DFT results

Task: estimate the rev-vdW-DF2 result for the reaction Ir(C2H4)2(Cp)* → Ir(cyclo[CCHCHCHCH])(C2H4)2* + H* on Ir(111) precovered with 5.0 O per nm² (1.61 nm² cell) (remark: this method missed its lab check on clean surfaces' barriers; the barrier may be too low, as DFT didn't follow the whole path; no saddle, as the path falls straight to the products).
Answer: activation energy along the proposed path, from the adsorbed reactant 0.17 eV

Q: What does r²SCAN give for the recoil ejection of Al from the surface of initially bare Al(111), then modified (added O: 14.5 per nm²) (kick along the outward normal to the Al atom, which has 9 Al-Al and 3 Al-O bonds to the surface and lies 0.72 Å below the highest atom, 0.83 nm² cell at 0 K)?
A: The mean length of its Al-Al bonds to the surface before the kick is 2.84 Å, the mean length of its Al-O bonds to the surface before the kick is 1.78 Å, the q_Bader of the kicked Al (before the kick) is 2.00 e, the mean partial charge from Bader analysis on the aluminum attached to it before momentum transfer is 1.23 e and the mean partial charge from Bader analysis on the oxygen attached to it before momentum transfer is -1.70 e.

Task: estimate the r²SCAN result for Ru-for-W substitution at the (211) twin boundary in C11b WSi2 (ground-state solute position, one solute per 0.85 nm² of boundary).
Answer: minimum Ru-Si distance from the solute 2.48 Å, minimum Ru-W distance from the solute 3.07 Å, net atomic charge of the Ru solute (Bader) -0.75 e and V_Voronoi of the Ru solute 13.7 Å^3

Task: estimate the r2SCAN+rVV10 result for an α-In2Se3-type AlInSe3 monolayer ordered Se-Al-Se-In-Se upward (the polar form is the one with its fourfold metal below, in a form with sixfold metals and the middle anion off-centre, on its own relaxed lattice) (remark: not checked against measurements).
Answer: ΔE_tot w.r.t. the polar polymorph 140.78 meV per 5-atom cell

Task: estimate the LAK on r2SCAN geometries result for an O atom (bonded to 3 Ga and 1 Zn; 3.61 Å from the defect) at an O vacancy with one H 2.9 Å away (charge -1; as H on metal; the missing O was bonded to 1 In and 2 Ga; the metals nearest to the vacant site are Ga at 1.4 Å, Ga at 1.6 Å, In at 2.2 Å, Ga at 2.8 Å and Ga at 3.5 Å) in amorphous In-Ga-Zn-O (In:Ga:Zn = 2:3:1) (remark: such values missed their lab check; a learned potential made the glass; metals trap two of the electrons, and in HSE06 such forms are almost never as stable as charge +1).
Answer: C_Q (e²qQ/h) of ¹⁷O 2.05 MHz

Q: What does DD-r2SCAN give for Zn on Si's site next to interstitial Co in diamond cubic Si (Fd-3m) (net spin 1 μB at charge 0 and 2 μB at charge -1) (remark: the spin is unsure; such values missed their lab check)?
A: The luminescence band width at 0 K for capture of an electron by the defect with charge 0 is 0.12 eV.

Task: estimate the PBEsol (partly with r2SCAN force constants) + T-matrix result for a Mo_Ga center in wurtzite GaN (P6_3mc, #186) (net charge +3 e) (remark: not checked against measurements; the defect's scattering is probably a little low; a charged defect's resonance can depend on the cell's size; from a small supercell, whose images affect the defect strongly).
Answer: f_res,min from the phonon scattering phase shifts, sharp or broad resonance 6.7 THz

Task: estimate the r2SCAN with a full core hole result for an O atom (neighbours Zn at 1.86 Å (which has 4 O), Zn at 1.87 Å (4 O), Zn at 1.93 Å (4 O)) in amorphous In-Ga-Zn-O (In:Ga:Zn = 1:3:6) (non-defective cell, melt-quench realization 8, spectrum broadened by 1 eV, photon energies calibrated using the experimental ZnO peak) (remark: not checked against measurements; a learned potential made the glass).
Answer: X-ray absorption cross-section σ at O K-edge peak 1 of 3 1.10 Mb, σ_abs at O K-edge peak 2 of 3 0.67 Mb and photoabsorption cross-section σ at the 3rd of 3 O K-edge peaks 0.52 Mb